Task: estimate the r²SCAN+rVV10 result for a freestanding (001)-oriented monoclinic HfO2 (P21/c) thin film with a thickness of 6 cation layers (HCl adsorbed on both faces, 2 per 26 Å² on each) (remark: not checked against measurements; sensitive to the arrangement of H; the k-mesh can miss a band edge).
Answer: electron affinity measured from the bulk EC to the mean of the two surface vacuum levels 4.40 eV